{"formula": "tetragonal Sc8Te(110)", "sg": "I4/mmm", "xc": "r2SCAN", "γ_surf [J/m²]": 0.9}
{"formula": "WCo3", "sg": "P-6m2", "case": "(10-12) surface", "xc": "r2SCAN", "γ_surf [J/m²]": 2.2}
{"formula": "Ba2NF", "sg": "R-3m", "case": "(10-14) surface", "xc": "r2SCAN", "γ_surf [J/m²]": 0.3}
{"formula": "Ag24NbSb7S32", "sg": "Cm", "case": "(010) surface", "xc": "r2SCAN", "remark": "perhaps lowered by a distortion", "γ_surf [J/m²]": 0.4}